1. TiCrAl6 (P4/mmm): vdW-DF near-Fermi-level density of states (DOS, window half-width ≈ 0.4 eV) 0.465 states/eV per atom, degree of spin polarisation around EF -8.30 %, largest atomic spin magnetic moment 2.214 μB
2. Ta4W, slab model of the (100) surface, roughly 7 Å in thickness, a {210} face of the cubic parent, outermost tantalum substituted with vanadium: DFT-HSE06 WF 4.11 eV
3. Ba2EuCu6Al3 (C2/m): DFT-HSE06 E_form -0.22 eV per atom
4. lakargiite (CaZrO3), Rh-for-Ca substitution (RhCa), 1 out of 8: DFT-PBEsol unit cell dimension a 5.708 Å, unit-cell parameter b 7.984 Å, c 5.540 Å, avg. dopant–NN distance (8 neighbors) 2.620 Å, relative change in mean atomic volume -0.728 %
5. Mg2HfGa5 (P-1), neutral Mg vacancy (VMg), 32-atom host supercell, chemical potentials taken from the elemental phases: PET-OMAD-S (machine-learned potential) formation energy E_f 0.10 eV
6. Mg2Zn3Ga4 (Fmmm): DFT-r2SCAN mean atomic volume 17.1 Å³/atom
7. TiMn2S6 (P-3m1), P-for-S substitution (PS) (site 2 of 3), 1 out of 24: rVV10 near-Fermi-level density of states (DOS, window half-width ≈ 0.4 eV) 0.374 states/eV per atom, degree of spin polarisation around EF -17.59 %, net spin magnetic moment per cell 22.9 μB, largest atomic spin magnetic moment 2.849 μB
8. KMnF2Cl2 (C2/m), neutral K vacancy, 24-atom cell: vdW-DF-C09 (remark: not the ground state) theoretical widest gap in the density of states around EF 0.583 eV, theoretical energy gap between occupied and unoccupied states 0.000 eV
9. CuInGa3 (P2_1/m): MS1 near-Fermi-level density of states (DOS, window half-width ≈ 0.2 eV) 0.321 states/eV per atom
10. AuAg4 (R-3m): EAM (force field) lowest ω_opt(Γ) (< 0 if imaginary) 35.98 cm-1
11. (100) Ga3Al2P5 surface (C2), t_film = 8.6 Å: DFT-HSE06 CBM depth below vacuum 3.31 eV
12. Mo5RuAgAl (Pmm2), neutral O interstitial defect (O_i), 32-atom host supercell, chemical potentials taken from the elemental phases: DFT (LDA) (remark: doubtful: it includes the strain energy of another functional's geometry) formation energy E_f -2.17 eV
13. CaSO4 (I4_1/a), neutral Ca vacancy (VCa), 24-atom simulation cell: r2SCAN+D3(BJ) net spin magnetic moment per cell 2 μB, largest atomic spin magnetic moment 0.200 μB
14. Hf2ZrN (Pnna), neutral N vacancy, 32-atom cell: DFT-r2SCAN average outward displacement of the defect's nearest neighbors 0.038 Å, maximum atomic displacement in the host lattice 0.049 Å
15. Al6N3P2As (Pm), neutral Al vacancy (VAl) (site 6 of 6), 24-atom host supercell, chemical potentials taken from the elemental phases: DFT-r2SCAN formation energy E_f 3.12 eV
16. ZrSHBr (R3m): r2SCAN+D3(BJ)-ATM theoretical bandgap energy 2.32 eV
17. BaTiV2O8 (P-3m1), (10-10) surface, 9.5 Å film: LDA+U (remark: doubtful: it includes the strain energy of another functional's geometry) surface energy per unit area 1.20 J/m^2
18. RbAgAu2Se2 (C2/m): DFT-PBEsol total (electronic + ionic) dielectric constant 10.0
19. HfPtS3Se (Pm), nanosheet, N = 2 layers: MS-PBEl effective mass of electrons 0.40 m_0
20. In3Ga3As2Sb4 (P3m1), Al substituting for In (site 1 of 3), 1 in 9: DFT-r2SCAN unit cell dimension a 4.349 Å, c 21.62 Å, avg. dopant–NN distance (4 neighbors) 2.640 Å, relative change in mean atomic volume -1.105 %
21. NbPtS3Se (Pm), neutral Pt vacancy (VPt), 24-atom simulation cell: SCAN+rVV10 near-Fermi-level density of states (DOS, window half-width ≈ 0.4 eV) 0.103 states/eV per atom
22. (001) NaHF2 surface (Pnnm), t_film = 5.2 Å: DFT-HSE06 theoretical min. direct gap 8.349 eV
23. (010) IrSi surface (P2_1/c), t_film = 11.4 Å: DFT-r2SCAN near-Fermi-level density of states (DOS, window half-width ≈ 0.2 eV) 0.276 states/eV per atom
24. Mo2GaC MAX phase, Bi-for-Mo substitution (BiMo), 1 out of 16: PET-MAD-S 1.6 (machine-learned potential) energy of substitution 3.69 eV